Calculated properties

formula  space group  functional  volume [Å³/atom]
K₂HfCl₆  I4/m, tetragonal  r²SCAN+rVV10  26.9
BaZn(CO₃)₂  R-3c, rhombohedral  PBE0  12.6
Mn₆Co₆BP₅  P-62m, hexagonal  r2SCAN meta-GGA  11.0
CaYRu₄  P6₃mc, hexagonal  DFT (PBE)  17.8